formula	space group	system	theory	specific surface energy [J/m²]
Mg3 P4 Sr2 Zn1	C2/m, No. 12	(001) surface	r²SCAN	0.7